First-principles data

rhombohedral SnCd4S4Te (R3m, no. 160) / revTPSS (remark: doubtful: it includes the strain energy of another functional's geometry) / energy of formation: -0.45 eV/atom
cubic ZnIr2Ge (Fm-3m, no. 225) / MACE-MPA-0 (machine-learned potential) / bulk modulus: 232 GPa
tetragonal Rb2PdCl4 (rubidium tetrachloropalladate) (P4/mmm, no. 123), using the K2PdCl4 cell parameters / optB88-vdW (remark: doubtful) / hole mass (harmonic mean over directions): 2.587 m_e
orthorhombic Al3Cu5 (Cmmm, no. 65) / PBEsol / bulk modulus: 142 GPa
YAP (yttrium orthoaluminate), +2.4% [100] uniaxial strain, lateral dimensions fixed / PBEsol / theoretical band gap: 5.59 eV
rhombohedral ordered Mg0.4Cd0.6S (R3m, no. 160), at a pressure of 1 GPa / r²SCAN+D4 / theoretical smallest direct gap: 2.195 eV
trigonal Ga2In2PAs3 (P3m1, no. 156) / r2SCAN / theoretical band gap: 0.17 eV
tetragonal CuO (cupric oxide) (P42/mmc, no. 131) / rSCAN / density of states within about 0.2 eV of the Fermi level: 0.550 states/eV per atom / mean Fermi velocity: 2.980 10⁵ m/s